Computed values

Q: What does rev-vdW-DF2 give for OBO adsorbed on Ir(111)?
A: The shortest O–Ir bond length between adsorbate and surface is 2.16 angstrom, the shortest B–Ir bond length between adsorbate and surface is 2.49 angstrom and the length of the O–B bond in the adsorbed state is 1.29 angstrom.

Task: estimate the r2SCAN+rVV10 result for the etch step HBr(g) → Br (on 1 Ga) + H (on 1 As) (HBr splitting its H-Br bond, starting over Ga and As) on GaAs(110) (clean surface) (1.35 nm² surface cell).
Answer: ZPE correction to E_ads (before reaction) 0.03 eV and zero-point term in the energy of reaction, referenced to the separated reactants 0.06 eV

Q: What does ωB97M-V//ωB97X-D3(BJ) give for the gas-phase ion-pair formation e⁻ + GaMeF2 → GaF2⁻ + CH3⁺ + e⁻ (remark: not checked against measurements)?
A: The thermochemical threshold E_th(0 K) is 10.12 eV.

Q: What does rev-vdW-DF2 give for the band of the antisymmetric C-H stretch of CH2 bonded to two C (mixed with the antisymmetric C-H stretch of CH2 bonded to C and Si; one mode per cell) at the reacting site after the step Si-H* + Si(nPr)(OMe)3 → Si-Si(nPr)(OMe)2* + MeOH on H–Si(100)(2×1) with one Si–H bond per dimer atom (cell area 1.2 nm²) (remark: the product may have lower forms)?
A: The ω_harm is 2939 cm^-1.